1. a-SiO2 with a surface OH coverage of 4.1 per nm², reaction O-[C4H12NSi]* + Mo(NtBu)2(NMe2)2 → O-Mo(NtBu)2(NMe2)* + [C4H12NSi]NMe2 (Mo(NtBu)2(NMe2)2 = bis(tert-butylimido)bis(dimethylamido)molybdenum) at a full inhibitor layer of bis(dimethylamino)dimethylsilane (bound by SiMe2(NMe2)2 + H* → SiC4H12N* + C2H7N; 2.1 per nm²), less one molecule per cell,, in-plane cell area 1.45 nm², pressure of the gas 10 Pa: transition-state theory on ωB97M-V//r²SCAN+rVV10 (remark: not checked against measurements; one patch of a glass that a learned potential made; the reference layer relaxed to a lower form; the slab has a lower form; with estimated vibrations) log10(k/s⁻¹) from the adsorbed state at 250 °C -6.5